DFT results

gas-phase ion-pair process e⁻ + SiCl3(OH) → SiCl3⁺ + OH⁻ + e⁻ by r²SCAN-D4//ωB97X-D3(BJ) (remark: not checked against measurements) → thermodynamic threshold (T = 0 K) 11.63 eV
gas-phase ion-pair formation e⁻ + ZnEt(iBu) → Zn(iBu)⁺ + C2H5⁻ + e⁻ by ωB97M-V//ωB97X-D3(BJ) (remark: not checked against measurements) → thermodynamic threshold (T = 0 K) 9.83 eV
the gas-phase dissociative electron attachment e⁻ + Mo(MeCp)(CO)(NO) → Mo(CO)(NO) + MeCp⁻ by ωB97M-V//ωB97X-D3(BJ) (remark: not checked against measurements; the double hybrid and the other functionals disagree; a ground state's spin is unsure) → thermodynamic threshold (T = 0 K) 2.96 eV
dissociative ionization of gas-phase AsBr3 by electron impact to give AsBr2⁺ + Br + 2e⁻ by r²SCAN-D4//ωB97X-D3(BJ) (remark: not checked against measurements) → thermodynamic threshold (T = 0 K) 10.98 eV
electron-induced loss of a singly charged chlorine cation from gas-phase TiFCl leaving neutral TiF and 2 free electrons by ωB97M-V//ωB97X-D3(BJ) (remark: not checked against measurements) → thermodynamic threshold (T = 0 K) 17.96 eV
gas-phase dissociative ionization e⁻ + (SiMeCl2)2 → CH3SiCl2SiCl2CH2⁺ (rearranged) + H + 2 e⁻, parent molecule: 1,1,2,2-tetrachloro-1,2-dimethyldisilane by CCSD(T)//ωB97X-D3(BJ) (remark: not checked against measurements) → thermodynamic threshold (T = 0 K) 10.15 eV
gas-phase dissociative ionization e⁻ + Mo(iPr)Cl5 → MoCl5 + iPr⁺ + 2 e⁻ by B2GP-PLYP-D3(BJ)//ωB97X-D3(BJ) (remark: not checked against measurements) → thermodynamic threshold (T = 0 K) 8.02 eV
ion-pair production in the gas phase (e + CoCl2(AsH3) → CoCl(AsH3)⁺ + Cl⁻ + e) by B2GP-PLYP-D3(BJ)//ωB97X-D3(BJ) (remark: not checked against measurements) → thermodynamic threshold (T = 0 K) 7.51 eV
gas-phase ion-pair formation e⁻ + Fe(C4H6) → Fe⁻ + 1,3-C4H6⁺ + e⁻, ligand: butadiene by r²SCAN-D4//ωB97X-D3(BJ) (remark: not checked against measurements) → thermodynamic threshold (T = 0 K) 9.74 eV
the gas-phase dissociative ionization e⁻ + LaCl2 → LaCl + Cl⁺ + 2 e⁻ by r²SCAN-D4//ωB97X-D3(BJ) (remark: not checked against measurements; a ground state's spin is unsure) → thermodynamic threshold (T = 0 K) 18.24 eV
the gas-phase dissociative ionization e⁻ + Si(OMe)(OEt) → Si(OMe) + OEt⁺ (rearranged) + 2 e⁻ by PBE0-D3(BJ)//ωB97X-D3(BJ) (remark: not checked against measurements) → thermodynamic threshold (T = 0 K) 10.90 eV
electron-induced loss of a singly charged oxygen cation from gas-phase ReO3F leaving neutral ReO2F and 2 free electrons by PBE0-D3(BJ)//ωB97X-D3(BJ) (remark: not checked against measurements) → thermodynamic threshold (T = 0 K) 19.75 eV
Ru(NH2)2⁺ + NH2 + 2e⁻ channel in electron ionization of gas-phase Ru(NH2)3 by B2GP-PLYP-D3(BJ)//ωB97X-D3(BJ) (remark: not checked against measurements) → thermodynamic threshold (T = 0 K) 10.55 eV
electron-induced loss of a singly charged chlorine cation from gas-phase CH2Cl2 leaving neutral CH2Cl and 2 free electrons by ωB97M-V//ωB97X-D3(BJ) → thermodynamic threshold (T = 0 K) 16.35 eV
the gas-phase dissociative electron attachment e⁻ + Ge(allyl)2 → Ge(allyl)⁻ + allyl by B2GP-PLYP-D3(BJ)//ωB97X-D3(BJ) (remark: not checked against measurements) → thermodynamic threshold (T = 0 K) 1.42 eV
reaction BrNO(g) + e⁻ → NO⁻(g) + Br(g) by r²SCAN-D4//ωB97X-D3(BJ) (remark: not checked against measurements) → thermodynamic threshold (T = 0 K) 1.22 eV
reaction CH2Br(g) + e⁻ → CH2⁻(g) + Br(g) by B2GP-PLYP-D3(BJ)//ωB97X-D3(BJ) (remark: not checked against measurements) → thermodynamic threshold (T = 0 K) 2.77 eV
the gas-phase ion-pair formation e⁻ + FeCl2(CO) → FeCl(CO)⁺ + Cl⁻ + e⁻ by PBE0-D3(BJ)//ωB97X-D3(BJ) (remark: not checked against measurements) → thermodynamic threshold (T = 0 K) 8.21 eV
reaction BH2(NH2)(g) + e⁻ → BH(NH2)⁻(g) + H(g) by ωB97M-V//ωB97X-D3(BJ) (remark: not checked against measurements) → thermodynamic threshold (T = 0 K) 4.67 eV
gas-phase dissociative ionization e⁻ + GeCl3(NEtMe) → GeCl3 + NEtMe⁺ (rearranged) + 2 e⁻ by B2GP-PLYP-D3(BJ)//ωB97X-D3(BJ) (remark: not checked against measurements) → thermodynamic threshold (T = 0 K) 8.32 eV
gas-phase dissociative ionization e⁻ + MoCl(NCMe) → MoCl⁺ + MeCN + 2 e⁻, NCMe: acetonitrile by CCSD(T)//ωB97X-D3(BJ) (remark: not checked against measurements; a ground state's spin is unsure) → thermodynamic threshold (T = 0 K) 9.56 eV
gas-phase dissociative electron attachment e⁻ + Nb(OEt)4 → Nb(OEt)3 + OEt⁻ by PBE0-D3(BJ)//ωB97X-D3(BJ) (remark: not checked against measurements) → thermodynamic threshold (T = 0 K) 2.38 eV
gas-phase dissociative ionization e⁻ + BMe2(NEtMe) → BMe2 + NEtMe⁺ (rearranged) + 2 e⁻ by B2GP-PLYP-D3(BJ)//ωB97X-D3(BJ) (remark: not checked against measurements) → thermodynamic threshold (T = 0 K) 10.38 eV
ion-pair production in the gas phase (e + RuH2F2 → RuHF2⁺ + H⁻ + e) by PBE0-D3(BJ)//ωB97X-D3(BJ) (remark: not checked against measurements) → thermodynamic threshold (T = 0 K) 12.27 eV